crystal & symmetry & theory & result \\
\hline
NiBN2 & P-6m2, No. 187 & LDA & V/N 10.6 Å³/atom \\
MoVS2Se2 & P-6m2 & GGA-PBEsol & net magnetic moment μ 0.11 μB per atom \\